When Mn4CuGaC2 (P-6m2) is calculated with r²SCAN, the mean Bader atomic volume of manganese is 9.9 Å3, the mean Bader atomic volume of copper is 15.1 Å3, the mean Bader atomic volume of gallium is 16.0 Å3 and the mean Bader atomic volume of carbon is 9.3 Å3.